Calculated properties

[HSE06 (relaxed in HSE06)] Cl-for-O substitution in amorphous Ga-Zn oxide with 1 Ga to every 1 Zn (remark: a learned potential made the glass; not checked against measurements; some of its traps are shallow in r2SCAN, and may ionise in a larger cell): standard deviation of the (+1/-1) charge transition level over sites = 0.22 eV
[HSE06 (relaxed in HSE06)] O vacancy with one H inside, in amorphous InTaO (cation ratio In:Ta = 5:1) (remark: a learned potential made the glass; not checked against measurements; the RPA puts such levels lower in energy; single trapped electrons weren't searched, and may be lower in hybrids; at some sites another trap is over 1 eV lower): standard deviation of the (+1/-1) charge transition level over sites = 0.16 eV, standard deviation among sites of the charge-state transition level (+1/-1), after any energetically downhill hop in either charge state = 0.27 eV
[HSE06] oxygen vacancy in amorphous Al–Sn–Zn–O (Al:Sn:Zn = 1:2:4) (remark: a learned potential made the glass; not checked against measurements; the RPA puts such levels lower in energy): standard deviation of the (+2/0) charge transition level over sites = 0.33 eV, standard deviation among sites of the charge-state transition level (+2/0), after any energetically downhill hop in either charge state = 0.26 eV, σ[ε(+2/0)] over sites, both charges kept on one site = 0.33 eV
[HSE06] H at an interstitial site in amorphous In-Sn-Zn oxide (In:Sn:Zn = 1:1:1 at. ratio) (remark: a learned potential made the glass; not checked against measurements; the RPA puts such levels lower in energy): standard deviation σ of the site-resolved (+1/-1) charge-state transition levels (hydride centers only at charge -1) = 0.25 eV